Simulation summary

Q: What does r²SCAN give for monoclinic strontium zirconium oxide SrZrO₃ (space group #11)?
A: The highest Γ-point phonon frequency of the simulation cell is 767.3 1/cm.

Q: What does r²SCAN give for RbHCl2 (space group I4/mcm)?
A: The highest Γ-point phonon frequency of the simulation cell is 874.3 1/cm.

Q: What does r²SCAN give for Cs3Ga3Sb2AsH3 (space group R3)?
A: The highest Γ-point phonon frequency of the simulation cell is 1641 1/cm and the enthalpy of mixing ΔH_mix from the P3m1 end members CsGaSbH and CsGaAsH is 0.578 meV atom⁻¹.

Q: What does HSEsol give for chalcopyrite ZnGeAs₂ (space group #122)?
A: The highest Γ-point phonon frequency of the simulation cell is 285.3 1/cm.

Task: estimate the EAM (force field) result for triclinic Mo₄Cu intermetallic (space group #2).
Answer: highest Γ-point phonon frequency of the simulation cell 274.6 1/cm

Task: estimate the HSE result for monoclinic ordered Cs₁.₅Rb₁.₅Au₂I (space group #12).
Answer: highest Γ-point phonon frequency of the simulation cell 83.19 1/cm and enthalpy of mixing ΔH_mix from the Immm end members Cs₃Au₂I and Rb₃Au₂I 2.742 meV atom⁻¹

Q: What does r²SCAN give for orthorhombic ordered BeTe₀.₇₅Se₀.₂₅ (space group #38)?
A: The highest Γ-point phonon frequency of the simulation cell is 521.3 1/cm and the enthalpy of mixing ΔH_mix from the P42/mnm end members BeSe and BeTe is 27.42 meV atom⁻¹.

Task: estimate the GGA-PBEsol result for TeSeO6 (space group Pnn2).
Answer: highest Γ-point phonon frequency of the simulation cell 739.3 1/cm, enthalpy of mixing ΔH_mix from the Pnna end members TeO₃ and SeO₃ 5.228 meV atom⁻¹ and hole eff. mass (directional harmonic avg.) 2.273 mₑ

Q: What does r²SCAN give for monoclinic FrKBrCl (space group #10)?
A: The highest Γ-point phonon frequency of the simulation cell is 135.6 1/cm and the enthalpy of mixing ΔH_mix from the R3̄m end members FrKCl₂ and FrKBr₂ is 8.704 meV atom⁻¹.

Task: estimate the PET-OMat-S (machine-learned potential) result for tetragonal ordered In₀.₂₅Al₀.₇₅As (space group #121).
Answer: highest Γ-point phonon frequency of the simulation cell 355.1 1/cm

Task: estimate the r²SCAN result for Ba2SrCaTa2O9 (space group P-3m1).
Answer: highest Γ-point phonon frequency of the simulation cell 846.7 1/cm

Task: estimate the GGA-PBEsol result for B1 SrO.
Answer: highest Γ-point phonon frequency of the simulation cell 306.2 1/cm

Q: What does HSE give for orthorhombic ordered Ba₀.₅Sr₀.₂₅Ca₀.₂₅Se (space group #65)?
A: The highest Γ-point phonon frequency of the simulation cell is 172.7 1/cm and the enthalpy of mixing ΔH_mix from the Cmmm end members Ba₃CaSe₄ and Sr₃CaSe₄ is 31.94 meV atom⁻¹.

Q: What does SevenNet-l3i5 (machine-learned potential) give for monoclinic tin oxide SnO₂ (space group #12)?
A: The highest Γ-point phonon frequency of the simulation cell is 702.2 1/cm.

Q: What does GGA-PBEsol give for tetragonal ordered Zr₀.₅Ti₀.₅PdSi (space group #115)?
A: The highest Γ-point phonon frequency of the simulation cell is 334.7 1/cm.

Task: estimate the r²SCAN+D3(BJ) result for monoclinic lanthanum chloride LaCl (space group #12) (remark: doubtful: this method may have relaxed the cell to another structure than the given one).
Answer: highest Γ-point phonon frequency of the simulation cell 242.1 1/cm

Q: What does PBE0 give for monoclinic KSePS (space group #9) (lattice fixed to that of KSeAsS)?
A: The highest Γ-point phonon frequency of the simulation cell is 556.5 1/cm.

Task: estimate the r²SCAN result for cubic thallium indium palladium fluoride TlInPd₂F₆ (space group #225).
Answer: highest Γ-point phonon frequency of the simulation cell 450.6 1/cm and enthalpy of mixing ΔH_mix from the Pm3̄m end members TlPdF₃ and InPdF₃ -0.135 meV atom⁻¹

Task: estimate the MACE-MPA-0 (machine-learned potential) result for monoclinic InSb₂GaAlAs₅ (space group #8).
Answer: highest Γ-point phonon frequency of the simulation cell 319.1 1/cm

Q: What does MACE-MPA-0 (machine-learned potential) give for monoclinic ordered Hf₀.₅Zr₀.₅Mg₅ (space group #12)?
A: The highest Γ-point phonon frequency of the simulation cell is 235.5 1/cm and the enthalpy of mixing ΔH_mix from the Cmmm end members HfMg₅ and ZrMg₅ is -0.244 meV atom⁻¹.

Task: estimate the r²SCAN result for orthorhombic ZrTaO₄F (space group #17).
Answer: highest Γ-point phonon frequency of the simulation cell 918.1 1/cm

Q: What does HSE give for Cd5STe4 (space group Imm2)?
A: The highest Γ-point phonon frequency of the simulation cell is 258.3 1/cm.

Q: What does PET-OMat-S (machine-learned potential) give for cubic PtMgIn intermetallic (space group #216)?
A: The highest Γ-point phonon frequency of the simulation cell is 223.9 1/cm and the enthalpy of mixing ΔH_mix from the Fm3̄m end members PtIn₂ and PtMg₂ is -39.41 meV atom⁻¹.

Q: What does r²SCAN give for monoclinic Ag₂Hf₂NbPO₁₀ (space group #5)?
A: The highest Γ-point phonon frequency of the simulation cell is 1026 1/cm.